Computed values

bare Cu(111), reaction Co(CO)3(NO) → Co(CO)2(NO)* + CO* at a full inhibitor layer of butanethiol (bound by BuSH → C4H9S* + ½ H2; 6.1 per nm²), less one molecule per cell,, 1.48 nm² cell, gas at 10 Pa by transition-state theory on r²SCAN+rVV10 (remark: not checked against measurements; from a constrained structure, not a true saddle; the inhibitors move aside, over an unknown barrier; the top may be a constrained point on the way into the layer; with estimated vibrations) -> log10 of the first-order pre-exponential factor for reaction of the adsorbed species in s⁻¹ at 250 °C 12.1, log10 k_fwd (k_fwd in s⁻¹, adsorbed reactant) at 250 °C -1.6
amorphous HfO2 film surface with an areal OH density of 6.7/nm², reaction O-H* + Hf(NMe2)4 → O-Hf(NMe2)3* + HNMe2 (Hf(NMe2)4 = tetrakis(dimethylamido)hafnium) at a full inhibitor layer of HCOOH (bound by HCOOH + OH* → CHO2* + H2O; 6.7 per nm²), less one molecule per cell,, lateral cell area 1.19 nm², under 10 Pa of gas by transition-state theory on optB88-vdW//r²SCAN+rVV10 (remark: not checked against measurements; a lower path may exist; an unconfirmed saddle; one patch of a glass that a learned potential made; other bonds change too; the inhibitors move aside, over an unknown barrier; with estimated vibrations) -> Arrhenius Ea of the reaction from the adsorbed state at 250 °C 0.28 eV, log10 k_fwd (k_fwd in s⁻¹, adsorbed reactant) at 250 °C 10.4, log10(k_rev/s⁻¹) at 250 °C 11.6, log10 of the probability of reaction per gas-surface collision at 250 °C -1.0